Within r2SCAN with semicore states, a Ga atom (bonded to 4 O at 1.85 to 1.89 Å) in In-Ga-O in the amorphous phase (In:Ga at. ratio 1:5) (non-defective cell, melt-quench realization 6) (remark: such values missed their lab check; a learned potential made the glass) is found to have a ⁷¹Ga quadrupole coupling C_Q (eQV_zz/h) of 26.3 MHz.
Within optB88-vdW//rev-vdW-DF2, the reaction SiCl* → Cl* + Si* on Rh(100) (remark: not checked against measurements) is found to have a ΔrE for separately adsorbed species of -0.20 eV.
Within LAK on r2SCAN geometries, a Ga atom (bonded to 4 O; to 5 O without the defect; 3.44 Å from the defect) at an O vacancy holding one H (charge +1; as H on metal; the missing O was bonded to 1 Ga and 2 Zn; nearest metals Zn at 2.0 Å, Ga at 2.1 Å, Zn at 2.3 Å, Ga at 2.9 Å and Ga at 3.2 Å) in Ga-Zn-O in the amorphous phase (Ga:Zn at. ratio 1:1) (remark: such values missed their lab check; a learned potential made the glass) is found to have a ⁷¹Ga quadrupole coupling C_Q (eQV_zz/h) of 18.5 MHz.
monoclinic P21/c HfO2 with 6.25% cation-site Lu doping and 1.56% of O sites vacant for charge compensation (film constrained in plane to the (001) net of the polar phase, biaxially strained by 0%, own lowest-energy orientation, alloy modeled by one Hf30Lu2O63 SQS) was studied in HSE06 on r2SCAN+rVV10 geometries (remark: not checked against measurements), where its total energy difference with respect to the Pca2_1 ferroelectric film equals -51.1 meV per formula unit.
Within HSE06 hybrid DFT, As on Ge's site next to a vacancy of Ge in rutile GeO2 (space group P42/mnm) (charge -2, spin 1/2, about C1 symmetry, nucleus: O with 2 Ge at 1.77 Å, 2.79 Å from the atom with the most spin) is found to have a Fermi contact hyperfine coupling a_iso of ¹⁷O of -7.49 MHz, an A_dip(¹⁷O) (A∥ = A_iso + 2A_dip) of -3.30 MHz, a net spin within the atom's Voronoi cell of 0.018 electrons, a net s-electron spin within the atom's projector augmented-wave sphere of 0.001 electrons and a p-orbital spin population in the atom's PAW sphere of 0.015 electrons.
t-phase (P42/nmc) ZrO2 containing 12.5 at.% Al on a cation basis and compensating V_O on 3.12% of the O sites, with Al successively filling adjacent cation planes parallel to (001) of the polar phase (variable-cell relaxation to zero stress, Zr28Al4O62 supercell) was studied in DFT-LDA (remark: not checked against measurements), where its minimum pseudocubic lattice parameter equals 4.988 Å, its intermediate pseudocubic lattice parameter equals 5.021 Å and its largest pseudocubic lattice parameter equals 5.092 Å.
A Hf atom (bonded to 4 O at 1.96 to 2.47 Å, 1 Cl at 2.95 Å, 1 Al at 2.99 Å and 1 Ti at 3.24 Å; bonded to the added Cl; 2.6 Å into the monoclinic HfO2(001) from the electrode's outer plane) at Cl on O's site (2.2 Å into the monoclinic HfO2(001) from the electrode's outer plane) in a stack of monoclinic HfO2(001) between Ti3AlC(001) electrodes was studied in PBEsol ΔSCF on r2SCAN geometries (remark: atoms' shifts narrowly missed their lab check; one small model of the interface; the stack's own moments are left out; without the defect, a final state screened by an electron from the metal, up to 1 eV under the poorly screened one; a final state screened by an electron from the metal, up to 1 eV under the poorly screened one; the frozen core made Hf's shifts 21% too large in test molecules), where its Hf 4f CLS vs. the same atom with the defect absent equals -0.11 eV, its Hf 4f binding-energy shift excluding final-state screening, vs. the same atom with no defect equals -0.01 eV and its final-state contribution to the Hf 4f core-level shift relative to the same atom without the defect equals -0.10 eV.
an O vacancy near the interface of amorphous HfO2 on amorphous In2O3 (5.4 Å into the amorphous HfO2 from interface 1, at a site bonded to 2 Hf) was studied in TASK (remark: one site in one model; one charge is only metastable; the same calculation in HSE06 missed its lab check), where its +1/0 CTL referenced to the VBM of amorphous In2O3 equals 2.95 eV.
the reaction CH3C(CH2)C(CH3)CH3* → dmbd* + H* on Al/Ru-terminated RuAl(110) (dmbd: 2,3-dimethylbutadiene) was studied in harmonic transition-state theory on rev-vdW-DF2 (remark: this method missed its lab check on barriers), where its decadic logarithm of the forward rate coefficient in s⁻¹ at 200 °C equals 11.8, its decadic logarithm of the forward rate coefficient in s⁻¹ at 300 °C equals 11.9, its decadic logarithm of the forward rate coefficient in s⁻¹ at 400 °C equals 12.0 and its log₁₀(k_−1/s⁻¹), reverse step, per site with θ = 1 for each reacting adsorbate, T = 300 °C equals 7.1.
Within HSE06 on r2SCAN geometries, an In atom (bonded to 6 O; 3.15 Å from the defect) at interstitial H (charge -1; as H on metal; nearest metals In at 1.8 Å, In at 1.9 Å, In at 3.1 Å, In at 3.3 Å and Ga at 3.4 Å) in amorphous In-Ga-Zn-O (In:Ga:Zn = 3:1:1) (remark: such values missed their lab check, which had only other elements; a learned potential made the glass; usually not the lowest form at this charge) is found to have a C_Q (e²qQ/h) of ¹¹⁵In of -257 MHz.
Within r2SCAN meta-GGA, H_i in a-In-Nb-O (In:Nb = 5:1) (averaged over sites) (remark: a learned potential made the glass; probably too shallow; leaves out levels buried in the valence band, so may be too shallow) is found to have a filled Kohn-Sham level of H relative to the conduction band minimum, charge -1 of -1.56 eV.
Within LAK ΔSCF on r2SCAN geometries, an O atom (of a hydroxyl; neighbours Ga at 1.94 Å (which has 3 O), Zn at 2.10 Å (4 O), Zn at 2.12 Å (4 O); H at 0.971 Å; 0.97 Å from the defect) at interstitial H (charge -1; as a hydroxyl; nearest metals Ga at 2.4 Å, Zn at 2.5 Å, Ga at 2.7 Å, Zn at 2.8 Å and Ga at 2.9 Å) in Ga-Zn-O in the amorphous phase (Ga:Zn at. ratio 2:1) (remark: a learned potential made the glass; metals trap two of the electrons; includes a lasting rearrangement of the glass; without the cell's charged background, about 0.2 eV higher per unit of positive charge) is found to have a core-electron binding energy shift ΔCEBE of O 1s from the O mean in the defect-free film of 1.38 eV.
A C atom (in C9H21O3Ti; bonded to 3 H and C; one of 6 alike) of the adsorbed product of the step O-H* + Ti(OiPr)4 → O-Ti(OiPr)3* + iPrOH on non-crystalline HfO2 carrying 6.7 OH per nm² of surface (coverage 0.84 × 10¹⁴ cm⁻²) was studied in HSE06 ΔSCF on r2SCAN+rVV10 geometries (remark: its lab check passed, but had no case like this; one small patch, and a learned potential made the glass; the product may have lower forms), where its C 1s core-level binding energy (CLBE, from the surface's pre-adsorption vacuum level, aligned to one measured peak) equals 289.46 eV.
Within r2SCAN+rVV10, the band of the antisymmetric deformation of CH3 bonded to Al (4 modes per cell) at the reacting site before the step O-H* + O-AlMe2* → (O)2AlMe* + CH4 (earlier: AlMe3 monomer binds at O-H and loses Me as CH4) on amorphous InGaZnO4 surface carrying 6.9 × 10¹⁴ OH/cm² (cell area 1.2 nm²) (remark: not checked against measurements; one small patch, and a learned potential made the glass; noisy force constants) is found to have an infrared intensity per cell for polarization perpendicular to the surface of 2.2 km/mol.
Within PBEsol ΔSCF on HSE06 geometries, an O atom (bonded to 3 Al at 1.84 to 1.89 Å; 2.5 Å from the defect's centre; 3.4 Å into the amorphous Al2O3 from the interface) at an O vacancy (charge 0; 1.0 Å into the amorphous Al2O3 from the interface) in a stack of Al2O3 on As-terminated In0.5Ga0.5As(001) (remark: atoms' shifts narrowly missed their lab check; one small model of the interface; the alloy is an ordered stand-in; includes a wider rearrangement of the stack) is found to have an O 1s XPS peak shift toward higher binding energy from the average position inside the amorphous Al2O3 before the defect is introduced of 0.26 eV, an initial-state contribution to the O 1s core-level shift relative to the mean line position inside defect-free amorphous Al2O3 of 0.61 eV and a total minus initial-state O 1s BE shift, both measured from the mean line inside the amorphous Al2O3 with the defect absent of -0.35 eV.
Within r2SCAN+rVV10, CH4 on SH/H-terminated Ge(100)-(2×1), one of each per dimer, with the SH groups all on one side of the dimer row (adsorbed without dissociation, 0.78/nm²) is found to have a minimum nonbonded C(ads)···H(surf) distance of 2.96 Å and a largest change in C–H bond distance upon adsorption of 0.002 Å.
Within r2SCAN+rVV10, the reaction Hf-O + H2S → Hf-SH + H-O of one molecule with one Hf-O bond in HfSiO4 (amorphous) (for one 2.02 Å Hf–O linkage taken as typical, its attacked Hf starting with 6 bonds to O and its outgoing O with 3 to Hf at 113° and 147° to the linkage, once the molecule has reacted) (remark: a learned potential made the glass; other bonds change too; the attacked bond doesn't fully break) is found to have a Bader charge on Hf at the site of attack of 2.61 e, a QTAIM charge of the leaving O atom of -1.31 e, a Bader charge q of the S from the incoming molecule of -0.55 e and a Bader charge on the transferred H atom of 0.63 e.
Within PBEsol ΔSCF on r2SCAN+rVV10 geometries, a Cl atom (in ClHSi; bonded to Si) of reacted SiH3Cl (split into ClH2Si (on Co) and H (on Co)) on Co(0001) (clean surface) (coverage 1.19 × 10¹⁴ cm⁻²) (remark: its lab check passed, but had no case like this; other products may be lower) is found to have an EB(Cl 2p3/2) (EF = 0, calibrated to one experimental line) of 199.38 eV.
gaseous NbF5(OMe2) (name: (dimethyl ether)pentafluoroniobium) was studied in binary-encounter-Bethe (BEB) theory on Hartree-Fock orbitals with an ωB97M-V threshold (remark: not checked against measurements), where its total cross section for ionization by electron impact at 100 eV equals 14.0 Å², its total cross section for ionization by electron impact at 200 eV equals 12.7 Å², its total cross section for ionization by electron impact at 500 eV equals 8.32 Å² and its total cross section for ionization by electron impact at 1000 eV equals 5.27 Å².
Within HSE06 hybrid DFT, a magnesium–lanthanum defect pair (Mg_Hf–La_Hf) in HZO (space group Pc, No. 7) (ordered alloy, ground-state structure in each charge state) (remark: not checked against measurements) is found to have a relaxation volume ΔV_rel of the -1 charge state, Fermi energy at the valence band edge of 12.5 Å^3, a trace of the relaxation volume tensor for q = -1, EF at the CBM of 10.8 Å^3, a dE_f/dε_∥ ((001) biaxial strain, tension positive, charge state -1, EF = E_VBM) of -150 meV/% and a strain coefficient of the formation energy for uniaxial stress along [100], tension positive, charge state q = -1, EF = VBM of 43 meV/%.
Within rev-vdW-DF2, CHOH adsorbed on Mo(321) precovered with 2.4 (Cp) per nm² (1.67 nm² cell) (remark: the layer has a lower arrangement that the search missed) is found to have a net charge of the adsorbed species by Bader analysis of -0.82 e, a change in work function due to adsorption of 0.05 eV and a highest adsorbate normal-mode frequency (harmonic approximation) of 3169 1/cm.
Titanium at the aluminum position (Ti_Al) in cubic aluminum arsenide (charge +1, atom: As with 1 Ti at 2.47 Å and 3 Al at 2.49 to 2.50 Å, 2.5 Å from the defect) was studied in r2SCAN ΔSCF (remark: such values missed their lab check; one k-point can split like atoms by about 0.3 eV), where its As 3d core-level shift relative to the perfect crystal equals 0.35 eV, its initial-state term of ΔEB(As 3d) (defective minus perfect crystal) equals 0.46 eV and its screening contribution to the As 3d binding-energy shift with respect to the pristine crystal equals -0.11 eV.
Within RPBE on rescaled r2SCAN geometries, one additional S atom incorporated in an amorphous Ti37Al27C36 matrix (in one cell, at the most stable site, with nearby atoms Al 2.32, Ti 2.34, Ti 2.40, Ti 2.52, Ti 2.59 Å away, without zero-point energy) (remark: not checked against measurements; a site's energy may be too low, if the glass itself settled; a cell of the glass isn't fully settled; a most stable site has a host atom moved to another place, and a lower one may have been missed; a learned potential made the glass) is found to have a dissolution energy per atom from gaseous triplet S2 at the most stable site of -2.25 eV.
Tellurium at the oxygen position (Te_O) in alpha-alumina (M_tot = 0 μ_B at q = +6, M_tot = 1 μ_B at q = +5) was studied in DD-r2SCAN (remark: it has rearranged away from the named sites; the same atoms are lower as another defect; an unsure charge correction; such values missed their lab check), where its vertical emission energy for radiative capture of an electron by the defect in charge state +6 equals 5.43 eV, its vertical electron photoionization energy of the defect in charge state +5 equals 9.54 eV, its Eem^vert (h⁺ capture, initial q = +5) equals 0.61 eV and its Franck-Condon photoionization energy for hole release from charge +6 equals 4.72 eV.
gaseous BFI2 (name: fluorodiiodoborane) was studied in G0W0@ωB97X-D3(BJ)//ωB97X-D3(BJ) (remark: not checked against measurements), where its vertical ionization energy from occupied level 9 (counted from the HOMO, degenerate levels as one) equals 21.7 eV, its vertical ionization energy from occupied level 10 (counted from the HOMO, degenerate levels as one) equals 22.5 eV and its vertical ionization energy from occupied level 11 (counted from the HOMO, degenerate levels as one) equals 38.6 eV.
A recoiling S atom in molybdenum disulfide (2H polytype, 3-fold Mo-coordinated, 150-atom supercell at 0 K, r2SCAN+rVV10 lattice constants, recoil ~3° off a bond axis, pointing towards that neighbour, 3° from the nearest bond direction, 47° from the c axis, impact parameter 0.1 Å to the Mo atom 2.4 Å ahead, single trajectory at a 24.8 eV recoil) was studied in r2SCAN molecular dynamics, where its E_kin of the PKA at 39.83 fs equals 6.39 eV, its E_kin of the PKA at 58.65 fs equals 3.20 eV, its E_kin of the PKA at 91.55 fs equals 0.79 eV, its E_kin of the PKA at 132.01 fs equals 0.77 eV, its E_kin of the PKA at 197.03 fs equals 0.67 eV and its E_kin of the PKA at 298.85 fs equals 0.01 eV.
Cobalt at the titanium position (Co_Ti) in rutile titanium dioxide (M_tot = 4 μ_B at q = -1, M_tot = 3 μ_B at q = -2) was studied in r2SCAN meta-GGA (remark: the spin is unsure; a lower electronic state was found; depends on the cell's size; the host also self-traps holes; such barriers missed their lab check, and real ones can be far lower), where its Marcus activation energy for hole capture by the defect in charge state -2 equals 0.03 eV.
Ti on Si's site next to a vacancy of Si in 4H-SiC (space group P63mc) (on the hexagonal site of Si and the quasi-cubic site of Si, net spin 2 μB at charge 0 and 3 μB at charge -1, in a metastable form at charge 0) was studied in DD-r2SCAN (remark: the same atoms are lower as another defect; may be a broken-symmetry spin state; the spin is unsure; the pair isn't bound at some charges; such values missed their lab check), where its vertical emission energy for radiative capture of an electron by the defect in charge state 0 equals 2.05 eV, its vertical electron photoionization energy of the defect in charge state -1 equals 2.57 eV, its Eem^vert (h⁺ capture, initial q = -1) equals 0.94 eV and its Franck-Condon photoionization energy for hole release from charge 0 equals 1.45 eV.
Within r2SCAN ΔSCF, Sr on La's site next to Sr on La's site in rhombohedral LaAlO3 (space group R-3c) (charge 0, atom: Sr with 12 O at 2.37 to 3.07 Å, part of the defect) (remark: such values missed their lab check, which had only other elements) is found to have a Sr 3d binding energy minus that of strontium substituting for lanthanum in charge state -1 of -0.14 eV, a Sr 3d initial-state CLS vs. Sr_La (q = -1) of -0.16 eV and a final-state component of the Sr 3d CLS (vs. Sr_La with q = -1) of 0.02 eV.
A vacancy–germanium defect pair (V_Al–Ge_Al) in 2H-aluminum nitride (charge -1, spin 1/2, about Cs symmetry, nucleus: Al with 4 N at 1.87 to 1.91 Å, 1.87 Å from the atom with the most spin) was studied in PBEsol on HSE06 geometries, where its ²⁷Al nuclear quadrupole coupling constant (NQCC) equals 5.07 MHz and its net spin within the atom's Voronoi cell equals 0.003 electrons.
Within r2SCAN meta-GGA, rock salt-type GaN:Li,Hf (8.33% Li, 16.7% Hf, relative to all cations) (zero external stress, random alloy modelled by one Ga36Hf8Li4N48 SQS) (remark: the same calculation in r2SCAN+rVV10 missed its lab check) is found to have an energy relative to the wurtzite phase of 516.2 meV per formula unit.
Within HSE06 on r2SCAN geometries, an O atom (bonded to 2 In and 1 Zn; 3.15 Å from the defect) at an O vacancy holding one H (charge +1; as H on metal; the missing O was bonded to 4 In; nearest metals In at 2.0 Å, In at 2.4 Å, In at 2.4 Å, In at 2.9 Å and In at 3.4 Å) in amorphous In-Zn oxide (In:Zn = 5:1) (remark: such values missed their lab check; a learned potential made the glass) is found to have a ¹⁷O quadrupolar coupling constant C_Q of 5.45 MHz.